Computed values

[r2SCAN] monoclinic Mn₂CoPt₄ [P2/m]: heat of formation = -0.45 eV/atom